Calculations on a (011)-oriented surface of ZrSi$_2$ [Cmcm] (outer planes as cut: Si2/Zr/Si/Si at depths of 0.0/0.5/0.7/1.1 Å, axes: 3.7 × 14.8 × 3.7 Å) with r2SCAN+rVV10//rev-vdW-DF2 (remark: not checked against measurements; the surface reconstructs far from this termination) yield a work function of 4.53 eV. As measured, ZrSi2 (Cmcm) has a work function of 3.95 eV. Calculations on a Hf atom (in C6H20HfN3O3Sn; bonded to 3 O and N, and to 2 O of the surface) of the adsorbed product of the step Hf-O-H* + Sn(NMe2)4 → Hf-O-Sn(NMe2)3* + HNMe2 (earlier: HfCl4 binds at O-H and loses Cl as HCl, then H2O replaces the grafted group's Cl with OH, releasing HCl (three times)) on α-cristobalite SiO$_2$(101) with 4.9 Q³ silanols/nm² (at a coverage of 0.61/nm²) with r2SCAN+rVV10 (remark: the product may have lower forms) yield a shortest bond length Hf-O of 1.94 Å, a longest bond length Hf-O of 2.07 Å, a bond length Hf-N of 2.51 Å, a shortest bond length Hf-O (to the surface) of 1.96 Å, a longest bond length Hf-O (to the surface) of 2.38 Å and a height above the adsorbate-free surface's top heavy atom of 1.3 Å. With HSE06-D3(BJ) on r2SCAN+rVV10 geometries, we obtain for a parallel bilayer of HfS2 on H-MoTe2 midway between AbA BcA and AbA CaB stacking (atomic planes listed from the bottom, A/B/C for anions, layers strained to share one in-plane unit cell) (remark: not checked against measurements; sensitive to the layer spacing, which this method didn't relax) an energy relative to AbA BcA stacking of 43.30 meV per unit cell. With r2SCAN+rVV10, we obtain for a parallel bilayer of H-MoTe2 midway between AbA BcB and AbA CaC stacking (at +2% biaxial strain, sites lettered from the bottom, anions in capitals) (remark: not checked against measurements) an energy relative to AbA BcB stacking of 20.56 meV per unit cell and an interlayer spacing between the facing atomic planes of 3.663 Å.